Calculated properties

[DFT-r2SCAN] InGaZnO4 in a low-density amorphous state at 5.24 g/cm³, O atom (bonded to 2 In and 1 Zn; 2.92 Å from the defect) at interstitial H (charge -1; as a hydroxyl; nearest metals Zn at 2.5 Å, In at 2.7 Å, In at 2.9 Å, Zn at 3.0 Å and In at 3.4 Å) (remark: not checked against measurements; a learned potential made the glass; the structure isn't a minimum in HSE06; it may ionize in a larger cell; metals trap two of the electrons, and in HSE06 such forms are almost never as stable as charge +1; without the cell's charged background, about 0.2 eV higher per unit of positive charge; with the core hole its sign may differ): initial-state O 1s binding-energy shift (relative to its element's mean in the defect-free film) = -0.44 eV, initial-state O 1s binding-energy shift (relative to the same atom without the defect) = -0.26 eV